Simulation summary

compound, symmetry, case, functional, remark, ⁴³Ca hyperfine tensor eigenvalue of smallest absolute value [MHz], Ca-43 hyperfine principal value with the intermediate modulus [MHz], largest principal ⁴³Ca hyperfine interaction constant by absolute value [MHz]
GaN, -, "Ca_Ga, charge 0, spin 1/2, about Cs symmetry, nucleus: Ca with 4 N at 2.20 to 2.26 Å, part of the defect, 2.26 Å from the atom with the most spin", DFT-HSE06, the isotropic part lacks core polarization, -5.18, -5.22, -26.0
monoclinic HfO₂, -, "nearest-neighbor Ca_Hf–S_O pair, charge -1, spin 1/2, on the O site with 3 Hf at a mean 2.08 Å, about C1 symmetry, nucleus: Ca with 6 O at 2.19 to 2.40 Å and 1 S at 2.90 Å, part of the defect, 2.9 Å from the atom with the most spin", DFT-HSE06, this charge is never the stable one; the isotropic part lacks core polarization, -1.22, -1.25, -4.07
β-Ga2O3, C2/m, "Ca on Ga's site next to a vacancy of O, charge +3, spin 1, on the Ga site with 4 O at a mean 1.84 Å and the O site with 3 Ga at a mean 1.91 Å, about C1 symmetry, nucleus: Ca with 5 O at 2.09 to 2.50 Å, part of the defect, 2.37 Å from the atom with the most spin", DFT-HSE06, the isotropic part lacks core polarization, 2.72, 2.84, 2.97